Computed values

| Crystal | Method | Remark | ΔHf [eV per atom] |
|---|---|---|---|
| β-Mn-type Mo₃Al₂C | r²SCAN+SOC | doubtful: it includes the strain energy of another functional's geometry | -0.2 |